Task: estimate the r²SCAN+rVV10 result for the reaction O-H* + AsCl3 → O-AsCl2* + HCl (first ligand exchange) on α-cristobalite SiO2(101) slab with 4.9 single Si–OH groups per square nanometer of surface (1.63 nm² cell) (remark: not checked against measurements).
Answer: adsorption energy before reaction (negative if bound) -0.57 eV, reaction energy (from the separated reactants to the separated products) 0.16 eV, reaction energy (from the separated reactants to the separated products, at the best site found) 0.01 eV, reaction energy (from the separated reactants to the adsorbed products, before desorption) -0.16 eV and desorption energy of the gaseous product 0.32 eV

Q: What does rev-vdW-DF2//r²SCAN+rVV10 give for the reaction PH2C(CH3)3(g) → PHC(CH3)3* + H* (dissociative adsorption) at the two atoms of one dimer (bare Ge and bare Ge) on clean Ge(001)-2×1 (2.56 nm² cell) (remark: not checked against measurements)?
A: The adsorption energy before reaction (negative if bound) is -1.24 eV and the reaction energy (from the separated reactants to the product) is -1.34 eV.